DFT results

Task: estimate the DFT-PBEsol result for GaAl2SbAs2 [Immm, orthorhombic] (at 2 GPa).
Answer: density of states within about 0.2 eV of the Fermi level 0.385 states/eV per atom

Task: estimate the rev-vdW-DF2 result for InPS3 [Immm] (remark: doubtful).
Answer: mean electron effective mass 0.85 m_e

Q: What does PET-OMat-S (machine-learned potential) give for ZrWMo2N4 [P-3m1]?
A: The bulk modulus is 305 GPa.

Q: What does DFT (LDA) give for Sc3InN4 (scandium indium nitride) [Cmmm, orthorhombic]?
A: The density is 5.662 g/cm³, the mean distance to the nearest neighbour is 2.210 Å, the lattice constant a is 6.289 Å, the lattice constant b is 8.988 Å, the lattice constant c is 3.172 Å and the mean distance from the In site to its 6 nearest neighbours is 2.285 Å.

Task: estimate the SevenNet-l3i5 (machine-learned potential) result for Hf3V2N5 (hafnium vanadium nitride) [Immm, orthorhombic].
Answer: formation energy -1.5 eV/atom

Q: What does DFT-PBEsol give for a nanosheet of ferrous bromide (FeBr2) (in-plane εxx = εyy = +2%) (remark: without LO-TO splitting)?
A: The highest zone-center phonon frequency is 228 cm-1.

Task: estimate the DFT-PBE result for Mn2GaAl intermetallic [Pmmm, orthorhombic] (ferromagnetic configuration).
Answer: volume 13 Å³/atom

Q: What does DFT (LDA) give for PbLaNi2S6 (lead lanthanum nickel sulfide) [Fm-3m, cubic]?
A: The density of states within about 0.2 eV of the Fermi level is 0.682 states/eV per atom.

Task: estimate the revPBE+D3(BJ) result for Rb2TeI6 [Fm-3m].
Answer: calculated smallest direct gap 1.580 eV

Task: estimate the DFT-PBE result for RhCuAl intermetallic [P3m1, trigonal].
Answer: volume 14 Å³/atom

Task: estimate the DFT-PBE result for CoMo intermetallic [P-6m2, hexagonal].
Answer: density 9.696 g/cm³, mean distance to the nearest neighbour 2.619 Å, lattice constant a 2.697 Å, lattice constant c 4.212 Å and mean distance from the Mo site to its 12 nearest neighbours 2.658 Å

Q: What does BLYP give for MnFeCo6 intermetallic [P4/mmm, tetragonal]?
A: The calculated band gap is 0.0 eV.

Task: estimate the PBEsol+D3 result for potassium nitrite (KNO2) [Imm2, orthorhombic] (remark: without LO-TO splitting).
Answer: highest zone-center phonon frequency 1312 cm-1

Q: What does PBE+D3 give for Al2AsSbO8 [P222, orthorhombic] (same cell size and shape as Al2AsPO8)?
A: The calculated band gap is 2.8 eV.

Q: What does DFT (r2SCAN) give for a sheet of Mo2S3Se (+0.75% uniaxial strain along a shortest lattice vector)?
A: The lattice constant a is 3.241 Å, the lattice constant b is 5.556 Å, the mean distance to the nearest neighbour is 2.423 Å, the height between the outermost atoms is 3.254 Å, the shortest distance from Mo to its first shell of neighbours is 2.395 Å and the longest distance from Mo to its first shell of neighbours is 2.531 Å.

Q: What does DFT-PBE give for Fe2Pt3Pd3 intermetallic [P4mm, tetragonal] (under biaxial strain of -2.25% in the (001) plane)?
A: The lattice constant a is 3.809 Å, the lattice constant c is 8.016 Å, the density is 14.51 g/cm³, the mean distance to the nearest neighbour is 2.694 Å, the shortest distance from Pd to its first shell of neighbours is 2.694 Å and the longest distance from Pd to its first shell of neighbours is 2.770 Å.